DFT results

We ran r2SCAN-D4/SMD//B3LYP-D4 on OH⁻-induced Si–O bond scission in Si(CH₃)(OH)₂–OSi(OH)₃ (low-k OSG cluster model) in aqueous solution (explicit solvation by 3 further H2O, 1 mol dm⁻³ etchant, by an associative mechanism) (remark: this method missed its lab check) and found that its G(reactant complex) − G(separated reactants) at 25 °C is -30.4 kJ mol⁻¹, its first transition-state free energy with respect to infinitely separated reactants (silicon–oxygen bond formation and hydrogen transfer, 25 °C) is 27.4 kJ mol⁻¹, its ΔG of the adduct intermediate with respect to the separate reactants at 25 °C is 17.5 kJ mol⁻¹, its ΔG of TS2 vs. separated reactants (Si–O cleavage, 25 °C) is 32.5 kJ mol⁻¹ and its G(product complex) − G(separated reactants) at 25 °C is -17.4 kJ mol⁻¹.

When the aqueous Si(SiH₃)(OH)₂-H + OH⁻ reaction (Si-H cleavage, Si cluster model) (explicit solvation by 3 further H2O, 1 mol dm⁻³ etchant, by an associative mechanism) is calculated with DLPNO-CCSD(T)/CBS//B3LYP-D4 plus ωB97M-V/SMD solvation (remark: this method missed its lab check), the G(reactant complex) − G(separated reactants) at 25 °C is -8.9 kJ mol⁻¹, the Gibbs free energy of the first transition state (Si-O bond formation) relative to the separated reactants at 25 °C is 38.5 kJ mol⁻¹, the Gibbs free energy of the first intermediate (adduct) relative to the separated reactants at 25 °C is 11.1 kJ mol⁻¹, the ΔG of TS2 vs. separated reactants (Si–H cleavage, 25 °C) is 38.0 kJ mol⁻¹, the G(INT2) − G(separated reactants) at 25 °C (bond broken, new group on the center) is 12.5 kJ mol⁻¹ and the Gibbs free energy of TS3 (H transfer) relative to the separated reactants at 25 °C is 17.2 kJ mol⁻¹.

When NH₃-assisted hydrolysis of the Si–O bond in Si(CH₃)₃-OSiH₃ (a low-k organosilicate cluster model) in aqueous solution (direct reaction in 1 M etchant without forming an adduct, 3 extra explicit solvent waters) is calculated with PBE0-D3(BJ)/SMD//B3LYP-D4 (remark: this method missed its lab check), the G(reactant complex) − G(separated reactants) at 25 °C is 25.5 kJ mol⁻¹, the Gibbs energy of the transition state relative to the separated reactants (Si-O forms, Si-O breaks and H transfer, 25 °C) is 96.6 kJ/mol and the G(product complex) − G(separated reactants) at 25 °C is 25.4 kJ mol⁻¹.

When Si–Si bond rupture in aqueous medium with HF₂⁻ as the etching species (silicon represented by the cluster SiH₂(OH)–Si(SiH₃)₃) (explicit solvation by 3 further H2O, 1 mol dm⁻³ etchant, by an associative mechanism) is calculated with PBE0-D3(BJ)/SMD//B3LYP-D4 (remark: this method missed its lab check), the G(reactant complex) − G(separated reactants) at 25 °C is 16.5 kJ mol⁻¹, the ΔG‡(TS1) relative to separated reactants (Si–F formation + 2 H transfers, 25 °C) is 50.7 kJ mol⁻¹, the Gibbs free energy of the first intermediate (adduct) relative to the separated reactants at 25 °C is 33.4 kJ mol⁻¹, the relative Gibbs energy of TS2 (Si-Si cleavage, 25 °C, separated reactants = 0) is 36.1 kJ mol⁻¹, the G(INT2) − G(separated reactants) at 25 °C (bond broken, new group on the center) is 18.2 kJ mol⁻¹ and the Gibbs free energy of TS3 (H transfer) relative to the separated reactants at 25 °C is 31.2 kJ mol⁻¹.